{"compound": "monoclinic ZrO2", "space_group": "P21/c", "system": "Nb on Zr's site next to interstitial F, charge +1, spin 1/2, about C1 symmetry, nucleus: Zr with 7 O at 2.07 to 2.29 Å and 1 F at 2.25 Å, 2.22 Å from the atom with the most spin", "method": "PBEsol on HSE06 geometries", "remark": "a lower, rearranged state exists; the isotropic part lacks core polarization", "axial ⁹¹Zr hyperfine coupling b (A∥ = a + 2b) [MHz]": -1.40}